Calculated properties

## hexagonal LuAgSn in P63mc
r²SCAN results
states at the Fermi level: 0.13 per eV per atom

## tetragonal CePtGa3 in I4mm
r²SCAN results
resistivity times mean free path along worst axis: 21.5 ×10⁻¹⁶ Ω m²

## KClF4 in I4/mcm
r²SCAN results
gap slope with pressure: 6.7 meV/GPa
computed gap slope with log volume: -0.16 eV
computed least direct gap slope with log volume: -0.42 eV
hydrostatic bulk modulus: 24.3 GPa

## cubic NiZr6Cl15 in Im-3m
r²SCAN results
states at the Fermi level: 0.42 per eV per atom

## Sb2AsSe2 in C2/m
HSE results
computed least direct gap: 0.52 eV
computed band gap with spin-orbit coupling: 0.29 eV
computed least direct gap with spin-orbit coupling: 0.47 eV

## cubic BaCoIn3 in Pm-3m
r²SCAN results
net moment: 0.00 μB/atom

## tetragonal HfNiAl5 in P4/mmm
r²SCAN results
nearest neighbours (Ni–Al): 2.44 Å
nearest neighbours (Al–Al): 2.63 Å
nearest neighbours (Hf–Al): 2.86 Å

## tetragonal MnRh6Ir in P4/mmm
r²SCAN results
electrons per atom (filled shells, Mn 3d): 5.5
band centre from the Fermi level (filled shells, Mn 3d): -2.96 eV
electrons per atom (filled shells, Rh 4d): 8.2
band centre from the Fermi level (filled shells, Rh 4d): -3.09 eV
electrons per atom (filled shells, Ir 5d): 7.8
band centre from the Fermi level (filled shells, Ir 5d): -3.78 eV